GGA-PBE run on PbGe₄SiN₈ [C2/m] finished: mean Pb-site bond distance (CN = 6) = 2.194 Å
rVV10 run on Pb₃Sn₃SeS₂Te₃ [Cm] finished: mean Pb-site bond distance (CN = 6) = 3.178 Å
LDA run on ordered CsPbCl₁.₅Br₁.₅ [Cm] finished: mean Pb-site bond distance (CN = 6) = 2.843 Å
GGA-PBE run on PbGe2SiO8 [P2] finished: mean Pb-site bond distance (CN = 6) = 2.169 Å
r²SCAN run on ordered PbS₀.₄Se₀.₆ [C2/m] finished: mean Pb-site bond distance (CN = 6) = 3.049 Å